First-principles data

When Au6 Cu6 La1 [Immm, No. 71] is calculated with r²SCAN, the DOS(EF) is 0.31 per eV per atom.
We ran r²SCAN on Mn3InC [Pm-3m] and found that its DOS(EF) is 0.47 per eV per atom.
We ran r²SCAN on CaLa5Y4 [P4/mmm] and found that its DOS(EF) is 0.93 per eV per atom.
We ran r²SCAN on TiFeSb [F-43m] and found that its DOS(EF) is 0.40 per eV per atom.
We ran r2SCAN+rVV10 on As3 Sb1 [R3̄m, No. 166] and found that its DOS(EF) is 0.12 per eV per atom.
We ran r²SCAN on In4 La2 Sc3 [P2₁/c, No. 14] and found that its DOS(EF) is 0.59 per eV per atom.
When Al9 Cu4 Y11 [Cmmm, No. 65] is calculated with r²SCAN, the DOS(EF) is 0.62 per eV per atom.
When Cu1 Mg1 Sn1 [F4̄3m, No. 216] is calculated with r²SCAN, the DOS(EF) is 0.33 per eV per atom.
We ran r²SCAN on Al3 Co1 Y1 [Pnma, No. 62] and found that its DOS(EF) is 0.45 per eV per atom.
We ran r²SCAN on Gd1 In1 Ni1 [P6̄2m, No. 189] and found that its DOS(EF) is 0.61 per eV per atom.
We ran r²SCAN on Co3 Mn1 Y3 [C2/m, No. 12] and found that its DOS(EF) is 0.30 per eV per atom.
We ran r²SCAN on Rh1 Ru2 V5 [I4/mmm, No. 139] and found that its DOS(EF) is 0.97 per eV per atom.
When Hf2IrZn [P4/mmm] is calculated with r²SCAN, the DOS(EF) is 0.49 per eV per atom.
We ran r2SCAN+rVV10 on Sr6RhPt [Amm2] and found that its DOS(EF) is 0.60 per eV per atom.
We ran r²SCAN on C1 Ge1 Pu3 [P6₃/mmc, No. 194] and found that its DOS(EF) is 0.93 per eV per atom.
When Sr2Ir2Si [C2/c] is calculated with r²SCAN, the DOS(EF) is 0.29 per eV per atom.